Calculated properties

r2SCAN meta-GGA predicts that AgZnGaS$_{3}$ [Cm, No. 8] has a formation enthalpy of -0.75 eV atom⁻¹.

MS-B86bl gives Ti3Si [Pm-3m] a formation enthalpy of -0.42 eV atom⁻¹.

PET-OMat-S (machine-learned potential) predicts that InAl$_{3}$Sb$_{2}$P$_{2}$ [P3m1, No. 156] has a formation enthalpy of -0.25 eV atom⁻¹.

r2SCAN-L predicts that Hf2RhPt3 [P4mm] has a formation enthalpy of -0.93 eV atom⁻¹.

r2SCAN meta-GGA predicts that CdBe$_{4}$S$_{2}$Se$_{3}$ [R3m, No. 160] has a formation enthalpy of -0.92 eV atom⁻¹.

MACE-MPA-0 (machine-learned potential) predicts that HfV3C2N2 [P3m1] has a formation enthalpy of -0.62 eV atom⁻¹.

MACE-MPA-0 (machine-learned potential) gives LaLuS$_{3}$ [Pnma, No. 62] a formation enthalpy of -2.16 eV atom⁻¹.

DFT (PBEsol) gives MnReGa$_{2}$Si$_{2}$ [Imma, No. 74] a formation enthalpy of -0.34 eV atom⁻¹.

DFT (PBEsol) gives NbSiP [P4/nmm, No. 129] a formation enthalpy of -0.78 eV atom⁻¹.

SG4 predicts that Sr2Pt2Si3Ge3 [C2] has a formation enthalpy of -0.71 eV atom⁻¹.

r2SCAN meta-GGA predicts that ordered Sn$_{1.5}$Si$_{1.5}$Pb [Amm2, No. 38] has a formation enthalpy of 0.24 eV atom⁻¹.

DFT-LDA gives CaLaRhNi [Amm2, No. 38] a formation enthalpy of -0.40 eV atom⁻¹.